Computed values

At the transition-state theory on RPBE with r2SCAN+rVV10's prefactor level, a lone F ad-atom on Ag(110) (remark: the same calculation in r2SCAN+rVV10 missed its lab check on barriers) shows a per-path rate constant for hopping in the lowest-barrier direction at 25 °C of 2.7e+10 s⁻¹, a per-path rate constant for hopping in the lowest-barrier direction at 100 °C of 7.7e+10 s⁻¹ and a per-path rate constant for hopping in the lowest-barrier direction at 250 °C of 2.5e+11 s⁻¹.

According to transition-state theory on r2SCAN+rVV10 with PBEsol's prefactor, a lone Ta ad-atom on Rh(111) (remark: this method missed its lab check on barriers; the slab's magnetism may be an artefact) has a per-path rate constant for hopping in the lowest-barrier direction at 25 °C of 210000 s⁻¹, a per-path rate constant for hopping in the lowest-barrier direction at 100 °C of 5.4e+06 s⁻¹, a per-path rate constant for hopping in the lowest-barrier direction at 250 °C of 2.2e+08 s⁻¹ and a per-path rate constant for hopping in the lowest-barrier direction at 400 °C of 1.7e+09 s⁻¹.

According to transition-state theory on rev-vdW-DF2, a single W adatom on monolayer h-BN under 3% of biaxial tension (remark: the same calculation in r2SCAN+rVV10 missed its lab check on barriers; the saddle is unconfirmed; assumes that the spin changes freely along the path; functionals disagree on its spin; the prefactor is assumed, and may be tenfold off) has a per-path rate constant for hopping in the lowest-barrier direction at 25 °C of 9.3e+10 s⁻¹ and a per-path rate constant for hopping in the lowest-barrier direction at 100 °C of 2.7e+11 s⁻¹.

According to transition-state theory on r2SCAN+rVV10, a single Mn adatom on Cu(110) (remark: this method missed its lab check on barriers; only a scale, as the barrier is under 3 kT) has a per-path rate constant for hopping in the lowest-barrier direction at 400 °C of 1.7e+11 s⁻¹.

According to transition-state theory on PBEsol with r2SCAN+rVV10's prefactor, a single Rh adatom on monolayer 1T-PtS2 (remark: the same calculation in r2SCAN+rVV10 missed its lab check on barriers) has a per-path rate constant for hopping in the lowest-barrier direction at 25 °C of 5.9e+06 s⁻¹, a per-path rate constant for hopping in the lowest-barrier direction at 100 °C of 9.1e+07 s⁻¹, a per-path rate constant for hopping in the lowest-barrier direction at 250 °C of 2.1e+09 s⁻¹ and a per-path rate constant for hopping in the lowest-barrier direction at 400 °C of 1.2e+10 s⁻¹.

At the transition-state theory on PBEsol with r2SCAN+rVV10's prefactor level, a lone Sn ad-atom on Pt(100) (remark: the same calculation in r2SCAN+rVV10 missed its lab check on barriers) shows a per-path rate constant for hopping in the lowest-barrier direction at 25 °C of 0.010 s⁻¹, a per-path rate constant for hopping in the lowest-barrier direction at 100 °C of 8.1 s⁻¹, a per-path rate constant for hopping in the lowest-barrier direction at 250 °C of 16000 s⁻¹ and a per-path rate constant for hopping in the lowest-barrier direction at 400 °C of 1.1e+06 s⁻¹.

At the transition-state theory on r2SCAN+rVV10 with PBEsol's prefactor level, a single Pb adatom on Ti(0001) (remark: this method missed its lab check on barriers; only a scale, as the barrier is under 3 kT) shows a per-path rate constant for hopping in the lowest-barrier direction at 25 °C of 1.6e+10 s⁻¹, a per-path rate constant for hopping in the lowest-barrier direction at 100 °C of 2.8e+10 s⁻¹, a per-path rate constant for hopping in the lowest-barrier direction at 250 °C of 5.3e+10 s⁻¹ and a per-path rate constant for hopping in the lowest-barrier direction at 400 °C of 7.6e+10 s⁻¹.

According to transition-state theory on r2SCAN+rVV10, an isolated Ti adatom on Ru(0001) under 3% biaxial compressive strain (remark: not checked against measurements) has a per-path rate constant for hopping in the lowest-barrier direction at 25 °C of 1.9e+06 s⁻¹, a per-path rate constant for hopping in the lowest-barrier direction at 100 °C of 3.5e+07 s⁻¹, a per-path rate constant for hopping in the lowest-barrier direction at 250 °C of 9.4e+08 s⁻¹ and a per-path rate constant for hopping in the lowest-barrier direction at 400 °C of 5.8e+09 s⁻¹.

According to transition-state theory on r2SCAN+rVV10, a single Ni adatom on Al(110) (remark: this method missed its lab check on barriers; the adatom is metastable, as it's lower once it enters or rearranges the surface) has a per-path rate constant for hopping in the lowest-barrier direction at 25 °C of 7.7 s⁻¹, a per-path rate constant for hopping in the lowest-barrier direction at 100 °C of 1800 s⁻¹, a per-path rate constant for hopping in the lowest-barrier direction at 250 °C of 860000 s⁻¹ and a per-path rate constant for hopping in the lowest-barrier direction at 400 °C of 2.7e+07 s⁻¹.

At the transition-state theory on r2SCAN+rVV10 with PBEsol's prefactor level, a lone Ta ad-atom on Ir(110) (remark: this method missed its lab check on barriers; the program warned about an electronic state; the slab's magnetism may be an artefact) shows a per-path rate constant for hopping in the lowest-barrier direction at 25 °C of 0.0015 s⁻¹, a per-path rate constant for hopping in the lowest-barrier direction at 100 °C of 1.6 s⁻¹, a per-path rate constant for hopping in the lowest-barrier direction at 250 °C of 4300 s⁻¹ and a per-path rate constant for hopping in the lowest-barrier direction at 400 °C of 350000 s⁻¹.

At the transition-state theory on rev-vdW-DF2 with r2SCAN+rVV10's prefactor level, a lone germanium adatom on monolayer WS₂ (remark: the same calculation in r2SCAN+rVV10 missed its lab check on barriers) shows a per-path rate constant for hopping in the lowest-barrier direction at 25 °C of 1.6e+06 s⁻¹, a per-path rate constant for hopping in the lowest-barrier direction at 100 °C of 2.3e+07 s⁻¹, a per-path rate constant for hopping in the lowest-barrier direction at 250 °C of 4.6e+08 s⁻¹ and a per-path rate constant for hopping in the lowest-barrier direction at 400 °C of 2.4e+09 s⁻¹.

According to transition-state theory on rev-vdW-DF2 with r2SCAN+rVV10's prefactor, a single Si adatom on bare InP(110) (remark: the same calculation in r2SCAN+rVV10 missed its lab check on barriers; a lower route may have been missed; the adatom is metastable, as it's lower once it enters or rearranges the surface) has a per-path rate constant for hopping in the lowest-barrier direction at 25 °C of 200000 s⁻¹, a per-path rate constant for hopping in the lowest-barrier direction at 100 °C of 6.5e+06 s⁻¹, a per-path rate constant for hopping in the lowest-barrier direction at 250 °C of 3.3e+08 s⁻¹ and a per-path rate constant for hopping in the lowest-barrier direction at 400 °C of 3e+09 s⁻¹.